Calculated properties

monoclinic HfO₂(1̄11) chlorinated to 2.3 Cl/nm² at terminal sites and 6.9 Cl/nm² at bridging sites, reaction Cl* + MoF6 → F* + MoF5Cl, slab cell with a surface area of 1.31 nm² by HSE06-D3(BJ)//r2SCAN+rVV10 (remark: not checked against measurements; includes the strain of a crowded layer) → reaction energy to the adsorbed products, relative to the separated reactants -0.35 eV, energy of the separated products relative to the separated reactants 0.16 eV, by-product desorption energy 0.51 eV